Simulation summary

A (0001) film of Mo<sub>3</sub>Sn (about 9 Å thick, with Si for the outermost Sn) was studied in LDA, where its calculated bandgap energy equals 0.00 eV.

Within LDA, a sheet of Bi<sub>2</sub>SbAsSeTe<sub>5</sub> (space group Pm) (1 layer) is found to have a calculated bandgap energy of 0.48 eV.

The (010) surface of ordered Sn<sub>0.5</sub>Si<sub>0.5</sub>O<sub>2</sub> (space group Cmmm) (6.4 Å film) was studied in PBEsol, where its calculated bandgap energy equals 1.64 eV.

The (11-20) surface of Cd<sub>2</sub>HgS<sub>2</sub>Te (space group P3m1) (8.6 Å film) was studied in HSE03, where its calculated bandgap energy equals 1.73 eV.